formula	symmetry	system	functional	remark	result	experiment
KFeW2O8	P-3m1	-	PBE+U	-	magnetic moment per atom 0.00 μB per atom	-
CdHgZnSe3	P3m1	-	mBJ	-	electron effective mass 0.12 m_e	-
Sc3AlO6	Cm	uniaxial [010] strain of +1.6%, laterally clamped	rigid-ion Morse (force field)	-	strain-induced change in total energy 2.609 meV per atom; stress along the uniaxial loading direction (positive for tension) 4.494 GPa	-
GeSiC2	P-6m2	+1.5% biaxial strain in the (0001) plane	PBE+D3(BJ)	without LO-TO splitting	highest phonon wavenumber at q = 0 (without LO–TO splitting) 866 1/cm	-
BiSbS3	-	2D slab, biaxially strained in plane by +1.5%	PBEsol+D3(BJ)	doubtful	ionisation energy 6.05 eV	-
HfNb4C5	R-3m	-	GGA-PBE	-	a 3.193 Å; c-axis lattice parameter 39.05 Å; ρ_calc 8.815 g/cm³; average nearest-neighbor distance 2.248 Å; minimum distance from Nb to its nearest neighbors 2.231 Å; distance from Nb to its farthest first-shell neighbor 2.263 Å	-
Mn4AuZn3	P4/mmm	-	MACE-MPA-0 (machine-learned potential)	without LO-TO splitting	highest phonon wavenumber at q = 0 (without LO–TO splitting) 211 1/cm	-
SbVBi2I2	P-6m2	-	DFT-LDA	-	magnetic moment per atom 0.32 μB per atom	-
K4TiSe4	P-43m	-	DFT-LDA	-	bulk modulus B 22 GPa	-
VNbS4	P-6m2	-2.4% biaxial strain in the (0001) plane	r2SCAN meta-GGA	-	magnetic moment per atom 0.16 μB per atom	-
EuNb2O6	P4/mmm	+2% uniaxial strain along [001]	GGA-PBEsol	doubtful	average DOS within approximately ±0.2 eV of the Fermi level 0.546 states/eV per atom; spin polarisation in the vicinity of the Fermi level 81.06 %	-
NiVAsO6	Cc	-	RPBE	-	calculated energy gap 1.05 eV	-
CsRbVF6	Cmcm	-	PBE+U	-	cell volume per atom 18.7 Å^3/atom	-
Ni3Sn2Bi2	C2/m	biaxially strained by -1% in the (010) plane	DFT-LDA	-	calculated energy gap 0.00 eV	-
SnGePb4	P3m1	external pressure of 1 GPa	GGA-PBE	-	average DOS within approximately ±0.2 eV of the Fermi level 0.207 states/eV per atom	-
MgGe2HfO5	P3m1	-	DFT-LDA	doubtful: it includes the strain energy of another functional's geometry	enthalpy of formation -2.24 eV atom⁻¹	-
InAlSb2	P3m1	-	GW (G0W0@PBE)	-	calculated minimum direct energy gap 1.011 eV	-
ZnTe (zinc telluride)	P63/mmc	in the unit cell of MnTe	MS2	-	calculated energy gap 0.00 eV	unstrained ZnTe (F-43m): band gap 2.2 eV (approximate)
L11 CoPt	-	non-spin-polarized	MS2	-	average DOS within approximately ±0.4 eV of the Fermi level 1.199 states/eV per atom	-
MgCd2ZnSe4	Imm2	-	PET-OMat-S (machine-learned potential)	-	cell volume per atom 27.5 Å^3/atom	-
Hg5SeTe4	R3m	-	GGA-PBEsol	-	cell volume per atom 33.6 Å^3/atom	-
MnBiSbTe4	-	sheet, +1.2% biaxial strain in its plane	r²SCAN+rVV10	-	EA 4.15 eV	-
In3Ag5O4	C2/m	-	GGA-PBEsol	-	ρ_calc 7.118 g/cm³; average nearest-neighbor distance 2.280 Å; a 10.48 Å; cell parameter along the b axis 6.241 Å; c-axis lattice parameter 7.596 Å; β (conventional cell) 117.2 degrees	-
TaRu	P4/mmm	biaxially strained by +1% in the (110) plane	revTPSS	-	average DOS within approximately ±0.2 eV of the Fermi level 0.987 states/eV per atom; average vF 4.983 10⁵ m/s; strain-induced change in total energy 2.711 meV per atom; avg. in-plane stress (+ = tension) 3.023 GPa	-